Simulation summary

## SnSi11 in R3, neutral point defect V_Si (site 7 of 7), 24-atom supercell
LDA results
mean radial displacement of the defect's first coordination shell (positive outward): -0.084 Å
maximum host-atom displacement: 0.296 Å

## (010) VTiO4 surface in Pc, 9.1-Å-thick slab
r2SCAN results
remark: doubtful: it includes the strain energy of another functional's geometry
surface formation energy: 0.70 J/m^2

## (11-20) AlYN2 surface in R-3m, 8.0-Å-thick slab
PET-MAD-S 1.6+D3(BJ) (machine-learned potential) results
surface formation energy: 2.44 J/m^2

## rutile-type IrO2, point defect P_O, sublattice concentration 1/16
SevenNet-0 (machine-learned potential) results
substitutional energy: 3.40 eV